Calculated properties

Al₂Hf₂O₇/Ge interface / dielectric-dependent PBE0 (remark: a learned potential made the glass; this method failed its lab check) / calculated Eg (insulator): 6.642 eV